DFT results

Within r2SCAN+rVV10, the band of the bend of CH bonded to two C (the 3rd highest in wavenumber of 6 such; 2 modes per cell) at the reacting site after the step O-H* + SiPh(OMe)3 → O-SiPh(OMe)2* + MeOH on amorphous SiO2 with a surface OH density of 4.1 nm⁻² (slab model with a cell area of 1.5 nm²) (remark: such values missed their lab check in r2SCAN+rVV10; one small patch, and a learned potential made the glass; the product may have lower forms) is found to have an intensity-weighted mean harmonic frequency of 1195 1/cm and a ν̃_harm with H replaced by ²H of 872 1/cm.